First-principles data

r2SCAN shifted to the HSE06 gap run on rhombohedral La2 O6 Pt1 Zn1 (No. 148) finished: n⊥c (λ = 589 nm) = 2.41, n (E ∥ c, λ = 589 nm) = 2.32
DFT (r2SCAN) run on CaMg2Au2Al2 (R-3m) finished: reflection dip wavelength λ_dip = 540 nm, minimum reflectance of the dip = 36 %
r2SCAN+U run on KSr2UO5 (Immm) finished: ΔEf = -3.1 eV atom⁻¹
hybrid DFT (HSE06) run on C14H14MoO6 (P-1) finished: calculated electronic band gap = 3.5 eV